Computed values

We ran ωB97M(2)//PBE0-D3(BJ) on the gas-phase reaction Si(iPr)4 → Si(iPr)3 + iPr and found that its bond-breaking enthalpy at 298 K is 349.5 kJ mol⁻¹.
When the gas-phase reaction BCl2(SMe) → BCl2 + SMe is calculated with PBE0-D3(BJ) (remark: not checked against measurements), the bond-breaking enthalpy at 298 K is 422.9 kJ mol⁻¹ and the reaction entropy change at 298 K, 1 bar is 168 J/(mol K).